| Formula | Space group | Case | Functional | Result |
|---|---|---|---|---|
| PdP2O6 | Pmna | -1.5% uniaxial deformation along [100] | DFT (r2SCAN) | energy difference ΔE with respect to the unstrained lattice 1.111 meV/atom; σ_uniaxial (tensile > 0) -1.712 GPa |
| InAl5As3P3 | P3m1 | - | rev-vdW-DF2 | computed lowest direct bandgap 1.185 eV |
| AlSb | F-43m | strained +1.5% in shear between [110] and [001] | DFT (LDA) | softest optical mode frequency at q = 0 (negative if unstable) 314.7 cm-1 |
| Mg3InAlS6 | R3m | - | rVV10 | hole eff. mass (directional harmonic avg.) 0.706 m_0; G_VRH 15.70 GPa; E_Hill 43.11 GPa; elastic constant C11 77.05 GPa; elastic constant C12 47.46 GPa |